Task: estimate the SCAN+rVV10 result for fluorite-type tin dioxide [Fm3̄m].
Answer: relative energy vs. the Pnma polymorph 92.91 meV per atom